Calculated properties

HSE06+rVV10 on r²SCAN+rVV10 geometries gives Ti adatom on suspended graphene with a 5-7 tilt grain boundary (misorientation angle 21.8°) (remark: not checked against measurements; assumes that the spin changes freely) an activation energy for penetration of the sheet from the site where it lands of 5.10 eV.
HSE06 predicts that Zn on Si's site in diamond cubic Si in Fd-3m (charge -1, spin 1/2, about Cs symmetry, nucleus: Si with 4 Si at 2.36 Å, 7.73 Å from the atom with the most spin, mean of 2 alike) has a net unpaired spin inside the atomic Voronoi polyhedron of 0.012 electrons, a PAW-sphere s spin population of the atom of 0.001 electrons, a p-orbital spin population in the atom's PAW sphere of 0.005 electrons and an integrated d spin density inside the atomic PAW sphere of 0.001 electrons.
r²SCAN+rVV10 predicts that Sc-substituted m-phase ZrO2 (P21/c) with a Sc cation fraction of 6.25% and a compensating O-vacancy fraction of 1.56% (-2% biaxial strain relative to the polar phase's (001) plane, lowest-energy orientation for this phase, one Zr30Sc2O63 SQS cell) has a monoclinic β angle of 97.9 deg, a volume/cation of 33.99 Å³ and a half the trace of the in-plane stress tensor (tensile positive) of -9.5 GPa.
HSE06 on r²SCAN+rVV10 geometries gives Sn:HfO2 in the antipolar Pbca phase, 18.8 cation% Sn (zero stress, one Hf26Sn6O64 special quasirandom structure (SQS)) (remark: not checked against measurements) a top of the occupied states relative to that of the polar Pca2_1 phase, anion-aligned of -0.11 eV and a conduction band edge relative to that of the polar Pca21 phase, with levels aligned at the anions of -0.10 eV.
r2SCAN gives the bcc Mo(110) / 9 atomic planes of O-terminated monoclinic MoO2(010) / bcc Mo(110) junction (listed from the bottom up, matched at 12:3:12 surface cells, strained by up to 2.8%, each crystal's close-packed rows turned from the last one's by 12° then 12°) (remark: an idealized interface; a layer is distorted or partly rebuilt; a lower structure may exist) a Bader charge per area on the lower Mo (positive = electron loss) of 5.2 e/nm², a Q_Bader/A of the MoO2 of -10.3 e/nm² and a net Bader charge per unit area of the upper Mo of 5.2 e/nm².
r²SCAN+rVV10 predicts that the ligand transfer F* + SiCl3(CH3) → Cl* + SiFCl2(CH3), which hands Cl to a top Al atom (originally bonded to 3 O and 3 F) on α-Al2O3(0001) slab with a fluorinated surface holding 15.3 F per nm² (surface unit cell of 1.37 nm²) (remark: not checked against measurements; a surface atom is also pulled from its site; the product has a lower form) has an energy change of reaction, separated reactants to products after desorption of 2.35 eV and a desorption energy (E_des) of the gas-phase product of 0.63 eV.
HSE06 ΔSCF on r²SCAN+rVV10 geometries gives an F atom (bonded to O of the surface; accepting an H bond from O) of reacted F2 (split into FHO (with OH from the slab, with no bond to the surface) and F (on Si)) on α-SiO2(0001) (quartz) with 9.7 geminal Si–OH groups per nm² (θ = 0.70 nm⁻²) (remark: its lab check passed, but had no case like this; other products may be lower; less sure, as electrons probably drifted into a level that the hole pulls down) a binding energy E_b of the fluorine 1s level with respect to the vacuum level of the surface without adsorbates (calibrated to one measured line) of 693.13 eV.
r2SCAN predicts that NbSe3 in No. 11 (crystal structure from r2SCAN, cell edges b, a, c in order of increasing length) (remark: without dispersion, so weakly bound layers or chains may lie too far apart) has a mean Fermi velocity v_F of 4.04 ×10⁵ m/s.
r²SCAN+rVV10 gives Sc-substituted m-phase Hf0.5Zr0.5O2 (P21/c) with a Sc cation fraction of 12.5% and a compensating O-vacancy fraction of 3.12% (zero stress, one Hf14Zr14Sc4O62 special quasirandom structure (SQS)) (remark: not checked against measurements) an energy relative to the polar orthorhombic Pca2_1 phase of -32.9 meV per formula unit.
r²SCAN+rVV10 predicts that brookite TiO2 with 1 Al for Ti and 1 F for O in 16 formula units (lowest-energy configuration found, zero stress, space group P1) (remark: not checked against measurements; the brookite cell's phonons weren't tested) has a shortest crystallographic axis length of 5.112 Å, a second-largest lattice parameter of 5.431 Å, a longest cell parameter of 9.146 Å, a V_f.u. of 31.74 Å³ and a largest deviation of an atom from its ideal position of 0.13 Å.
r²SCAN ΔSCF on HSE06 geometries gives an O atom (bonded to 1 Si at 1.61 Å, 1 Zr at 2.07 Å and 1 Hf at 2.46 Å; 0.5 Å from the defect's centre; 0.1 Å into the orthorhombic Hf0.5Zr0.5O2 from the interface) at an O vacancy (charge +2; 0.3 Å into the orthorhombic Hf0.5Zr0.5O2 from the interface) in a stack of orthorhombic Hf0.5Zr0.5O2(100) film on an amorphous SiO2 substrate (remark: atoms' shifts narrowly missed their lab check; one small model of the interface; the alloy is an ordered stand-in; includes a wider rearrangement of the stack; atoms move off their sites; the defect has rebonded away from its first site; not converged with the cell's size) a core-level O 1s binding-energy shift (relative to the mean line inside the orthorhombic Hf0.5Zr0.5O2 without the defect) of 1.64 eV.
a mean-field microkinetic model on optB88-vdW//rev-vdW-DF2 (worse than guessing on published processes) gives TiAl growth by thermal ALD from alternating pulses of TiI4 (first) and Al(C2H5)3 (second) on a γ-TiAl(110) substrate with Al termination (doses: 10 Pa for 2 s then 100 Pa for 10 s, with 5 s purges) (remark: this model missed its lab check; saturation is unsure, as dense layers rebuild the surface; self-limited growth, with solid TiC favoured; the outcome rests on a by-product's vapour pressure, which is very unsure) a net Al growth per cycle at 200 °C of 0.35 atoms/nm² and a net Ti growth per cycle at 200 °C of 0.34 atoms/nm².
r²SCAN+rVV10 predicts that an N atom (in C2H6N; bonded to 2 C, and to 2 W of the surface) of reacted Ta(NMe2)5 (split into C8H24N4Ta (on W) and C2H6N (on W)) on pristine W(110) (θ = 0.88 nm⁻²) (remark: other products may be lower) has a r(N-C) of 1.47 Å, a shortest N(adsorbate)–W(surface) bond length of 2.24 Å, a maximum bond length r_max(N–W_surf) of 2.28 Å and a height relative to the topmost heavy atom of the surface before adsorption of 1.7 Å.
ωB97X-D3(BJ) predicts that gaseous SnF2Br (name: bromodifluorotin) has a vibrational zero-point energy of 0.120 eV.
rev-vdW-DF2 gives the reaction C2H2* → 2 CH* on Al/Co-terminated CoAl(110) (remark: not checked against measurements) a reaction energy at infinite separation of the adsorbed species of 0.31 eV.
r2SCAN gives a bromine atom occupying an oxygen lattice site in ferroelectric orthorhombic HfO2 (lattice site of multiplicity 4 and Wyckoff letter a, bonded to 3 Hf and 1 O, bond lengths averaging 2.21 Å) a QTAIM charge of the Br atom with the defect in the +1 charge state of -0.58 e.